When substitutional Y on the Al site next to a vacancy on the N sublattice in 2H-aluminum nitride (charge 0, spin 1/2, about Cs symmetry, nucleus: Al with 3 N at 1.86 to 1.93 Å, 2.98 Å from the atom with the most spin, mean of 2 alike) is calculated with DD-PBE0 on HSE06 geometries (remark: the isotropic part lacks core polarization), the isotropic component of the aluminum-27 hyperfine interaction is 29.6 MHz and the ²⁷Al dipolar hyperfine coupling b (A_∥ = a_iso + 2b) is 6.22 MHz.
When antipolar orthorhombic (Pbca) ZrO2 doped with 6.25 cat.% Ga, charge-compensated by oxygen vacancies on 1.56% of the O sites (clamped to the polar phase's (001) plane at -3% biaxial strain, in its own lowest orientation, one quasi-random Zr30Ga2O63 cell) is calculated with HSE06 on r²SCAN+rVV10 geometries (remark: not checked against measurements), the film energy relative to the polar orthorhombic phase (Pca2_1) film is -53.2 meV per formula unit.
When a Zn atom (with a share of the trapped electrons; neighbours O at 1.96 and 2.02 Å; H at 1.84 Å; nearest metal Ga at 2.46 Å; 1.58 Å from the defect) at an O vacancy holding one H (charge -1; as H on metal; the missing O was bonded to 1 In, 2 Ga and 1 Zn; nearest metals Zn at 1.6 Å, Ga at 2.0 Å, Ga at 2.1 Å, In at 2.5 Å and Ga at 2.9 Å) in amorphous indium gallium zinc oxide with an atomic ratio of In:Ga:Zn = 2:3:1 is calculated with HSE06 ΔSCF on r²SCAN geometries (remark: not checked against measurements; a learned potential made the glass; it may ionize in a larger cell; metals trap two of the electrons, and in HSE06 such forms are almost never as stable as charge +1; without the cell's charged background, about 0.2 eV higher per unit of positive charge), the Zn 2p core-level binding energy shift relative to the Zn average in the defect-free film is 0.20 eV.
We ran PBEsol on r²SCAN geometries on vacancy-assisted Sb migration in osmium (Os) (No. 194) (on Os's site, paired with a vacancy of Os) (remark: not checked against measurements) and found that its migration energy in the (001) plane is 3.54 eV, its upper-bound activation energy for migration in three dimensions is 3.69 eV, its highest saddle-point energy for solute jumps, relative to the most stable solute–vacancy pair is 1.03 eV and its vacancy–solute binding energy, positive for attraction is 1.00 eV.
We ran PBE0-D3(BJ)/SMD//B3LYP-D4 on the aqueous cleavage of the Ge-Ge bond of Ge(SiH3)2(OH)-GeH3 (a cluster model of SiGe) by OH⁻ (3 further explicit waters, etchant at 1 mol/L, associative path) (remark: this method missed its lab check; ωB97M-V's barriers for Ge and SiGe are far above those from measured etch rates) and found that its Gibbs free energy barrier at 25 °C (largest rise from the reactants or any preceding minimum) is 83.3 kJ/mol and its log10 of the Eyring rate constant per bond (s⁻¹) at 25 °C and 1 M etchant is -1.8.
We ran HSE06 ΔSCF on r²SCAN+rVV10 geometries on a surface O atom (bonded to 3 In, and to Zn of the adsorbate; 0.4 Å below the adsorbate-free surface's top heavy atom) beside the adsorbed product of the step O-ZnEt* + H2O → O-Zn(OH)* + C2H6 (earlier: ZnEt2 binds at O-H and loses Et as C2H6) on hydroxylated bixbyite In2O3(111) surface with 3.4 bridging OH groups per nm² (coverage 0.56 per nm²) (remark: its lab check passed, but had no case like this; the product may have lower forms) and found that its O 1s binding energy (referenced to the vacuum level of the adsorbate-free surface, calibrated to one measured line) is 534.11 eV and its O 1s binding energy shift relative to the substrate peak is 0.28 eV.
When tetragonal P42/nmc HfO2 with Pr substituting 6.25% of the cation sites and charge-compensating vacancies on 1.56% of the O sites (stress-free, one quasi-random Hf30Pr2O63 cell) is calculated with r²SCAN+rVV10 (remark: the tetragonal cell is distorted, and is tetragonal only on average), the mean bond distance of O to its bonded neighbours is 2.141 Å.
When substitutional Rh on the B site in titanium diboride (TiB2) (No. 191) (rich limits set by the pure elements or spontaneous vacancies, ignoring other compounds) is calculated with PBEsol on r²SCAN geometries (remark: not checked against measurements; may not be converged with the cell's size), the solution energy of Rh under Ti-rich conditions, relative to bulk Rh is 4.31 eV and the solution energy of Rh under B-rich conditions, relative to bulk Rh is 6.00 eV.
We ran RPBE//rev-vdW-DF2 on SiHC(CH3)(NCH3)2 adsorbed on Ni/Si-terminated NiSi(010) (axes b < a < c) (remark: the same calculation in rev-vdW-DF2 missed its lab check) and found that its ΔE_f [CH4(g)/NH3(g)/SiH4(g)/H2(g) reference] is 4.95 eV.
When substitutional F on the O site next to substitutional In on the Sn site in rutile stannic oxide (in its lowest form at each charge) is calculated with DFT-HSE06 (remark: not checked against measurements), the formation energy relative to the unstrained crystal at -1.5% hydrostatic volume strain, defect charge 0 is 90 meV, the formation energy relative to the unstrained crystal at +1.5% hydrostatic volume strain, defect charge 0 is -90 meV, the formation energy at -2% (001) biaxial strain relative to the unstrained crystal, q = 0 is 125 meV, the formation energy at +2% (001) biaxial strain relative to the unstrained crystal, q = 0 is -131 meV, the change in defect formation energy at -1% strain under uniaxial stress along [100], charge state 0 is 13 meV and the change in defect formation energy at +1% strain under uniaxial stress along [100], charge state 0 is -15 meV.
We ran r²SCAN with half a core hole on an O atom (of a hydroxyl; neighbours Ga at 1.87 Å (which has 4 O), Zn at 2.02 Å (4 O); H at 0.970 Å; 0.97 Å from the defect) at interstitial H (charge +1; as a hydroxyl; nearest metals Ga at 2.5 Å, Zn at 2.5 Å, Zn at 2.6 Å, In at 2.8 Å and Ga at 3.0 Å) in amorphous indium gallium zinc oxide with an atomic ratio of In:Ga:Zn = 1:2:1 (remark: such values missed their lab check; a learned potential made the glass) and found that its O K-edge NEXAFS onset shift referenced to the same atom without the defect is 2.68 eV and its O K-edge absorption centroid shift relative to the same atom without the defect is 1.34 eV.
When the reaction CH3C(O)O* → CH2C(O)O* + H* on Rh(100) is calculated with optB88-vdW//rev-vdW-DF2 (remark: not checked against measurements), the ΔE_r (each adsorbed species calculated separately) is 0.07 eV.
We ran HSE06 on r²SCAN geometries on an O atom (bonded to 4 In at 2.10 to 2.29 Å) in amorphous indium gallium zinc oxide with an atomic ratio of In:Ga:Zn = 2:1:2 (defect-free, quenched sample 5) (remark: such values missed their lab check; a learned potential made the glass) and found that its C_Q(¹⁷O) is -3.01 MHz.
We ran DFT-HSE06 on S on Si's site next to interstitial Ni in diamond cubic Si (Fd-3m) (charge +1, spin 1/2, about C1 symmetry, nucleus: Si with 4 Si at 2.35 to 2.37 Å, 4.79 Å from the atom with the most spin) (remark: the isotropic part lacks core polarization) and found that its isotropic ²⁹Si hyperfine parameter A_iso is -31.9 MHz and its b(²⁹Si) (A∥ = a + 2b) is -2.49 MHz.
When an O vacancy in amorphous In-Ga-Sn-Zn oxide (In:Ga:Sn:Zn = 2:1:1:2) (mean over sites) is calculated with r²SCAN + transition-state theory (remark: a learned potential made the glass; not checked against measurements; leaves out hops that are too fast for the theory, which lowers the mean), the log₁₀ Γ_v (Γ_v in s⁻¹), minimum-barrier vacancy hop, charge +2, T = 100 °C is 4.5, the log₁₀ Γ_v (Γ_v in s⁻¹), minimum-barrier vacancy hop, charge +2, T = 250 °C is 6.8 and the log₁₀ Γ_v (Γ_v in s⁻¹), minimum-barrier vacancy hop, charge +2, T = 400 °C is 8.1.
We ran HSE06 on r²SCAN geometries on an O atom (bonded to 3 Ga; 2.82 Å from the defect) at an O vacancy with one H 2.4 Å away (charge -1; as H on metal; the missing O was bonded to 4 Ga; the metals nearest to the vacant site are Ga at 1.2 Å, Ga at 1.5 Å, Ga at 3.2 Å, Ga at 3.4 Å and Ga at 3.4 Å) in Ga2O3 with an amorphous structure (remark: such values missed their lab check; a learned potential made the glass; metals trap two of the electrons) and found that its C_Q(¹⁷O) is 5.89 MHz.